Calculated properties

## CoPt4Ni2Cu in P4mm
EAM (force field) results
lowest zone-centre optic mode frequency (negative when imaginary): 49.81 1/cm

## IrPdPt₂Si₄ in Pm, No. 6
r2SCAN+rVV10 results
electronic DOS in a window of about ±0.2 eV centered on the Fermi energy: 0.218 states/eV per atom

## beta-CuCNS in R3m, -0.8% uniaxial strain along [11-20]
HSE06+BSE results
exciton binding energy (lowest direct state): 0.414 eV
energy of the lowest optically active exciton: 3.282 eV
refractive index at 589 nm including excitonic effects: 2.331

## H₄Si in I4̄3m, No. 217, under biaxial strain of -0.8% in the (111) plane
HSE06+D3 results
remark: doubtful
mh* (harmonic average over directions): 1.396 m_e

## SrGeH6 in R-3m
LDA results
remark: doubtful: it includes the strain energy of another functional's geometry
E_f: -0.17 eV per atom

## Zr2Si in I4/mmm
OFR2 results
E_f: -0.71 eV per atom
lab value: Zr2Si (I4/mcm): formation enthalpy -209.2 kJ/mol

## Fe3CoN4 in P-43m, +1.5% biaxial strain in the (001) plane
PBEsol results
atomic volume: 9.3 Å3/atom

## ZrMo2S8 in C2/m
r2SCAN+rVV10 results
electronic DOS in a window of about ±0.4 eV centered on the Fermi energy: 0.172 states/eV per atom

## AgAlGeO₄ in I4̄, No. 82, under biaxial strain of -1.2% in the (001) plane
CHGNet 0.3.0 (machine-learned potential) results
atomic volume: 14.8 Å3/atom

## Ca₂HgI₂O₂ in C2/m, No. 12
HSE06 results
computed minimum direct band gap: 3.703 eV
50th-percentile optical transition energy: 7.269 eV

## CaClI in C2/m
DSH results
computed band gap: 6.82 eV

## Bi2Te3 in R-3m
PBEsol results
E_f: 0.00 eV per atom
lab value: formation enthalpy -77.4 kJ/mol, or -0.16 eV/atom (298 K)